First-principles data

crystal & symmetry & case & method & remark & surface energy [J/m^2] \\
\hline
hexagonal scandium monotelluride (ScTe) & P6$_{3}$/mmc & (20$\bar{2}$1) surface plane & r2SCAN+rVV10 & - & 0.81 \\
(110)-oriented monoclinic CuSn$_{2}$As$_{3}$ surface & Cc & - & r2SCAN & - & 0.65 \\
(010)-oriented monoclinic In$_{5}$Te$_{6}$ surface & C2/m & - & r2SCAN+rVV10 & - & 0.42 \\
(110)-oriented orthorhombic TiSnO$_{4}$ surface & Cmmm & - & r2SCAN & - & 1.22 \\
(10$\bar{1}$0)-oriented hexagonal Ca$_{5}$Al$_{5}$Sn surface & P$\bar{6}$m2 & - & r2SCAN & - & 0.86 \\
(110)-oriented orthorhombic ScMg$_{3}$Pt$_{4}$ surface & Pmma & - & r2SCAN & - & 1.60 \\
(110)-oriented tetragonal Ag$_{2}$CdGeSe$_{4}$ surface & I$\bar{4}$ & - & r2SCAN & perhaps lowered by a distortion & 0.40 \\
(01$\bar{1}$2)-oriented trigonal ZnAl$_{2}$ surface & P$\bar{3}$m1 & - & r2SCAN & - & 0.90 \\
(312)-oriented tetragonal Pa$_{2}$Os surface & I4/mcm & - & r2SCAN+rVV10 & - & 2.03 \\
Tm4NiHg & F-43m & (110) surface, no spin & r2SCAN & - & 1.27 \\
Ag2MgSiTe4 (101) & I-42m & - & r2SCAN+rVV10 & - & 0.41 \\
(211)-oriented cubic CuAgZn$_{2}$ surface & Fm$\bar{3}$m & - & r2SCAN & - & 1.11 \\